Calculated properties

* La4As2TeS (Imma, orthorhombic), (1 1 0)-oriented surface, 6.1 Å film: HISS (remark: doubtful: it includes the strain energy of another functional's geometry) surface energy 0.58 J/m2
* MgLaRhSi2 (I-4m2, tetragonal): DFT-PBEsol density of states within about 0.2 eV of the Fermi level 0.420 states/eV per atom, shear modulus (Hill average) 63.82 GPa, Young's modulus (Hill average) 160.9 GPa, elastic constant C11 167.4 GPa, elastic constant C12 86.05 GPa, elastic constant C13 76.88 GPa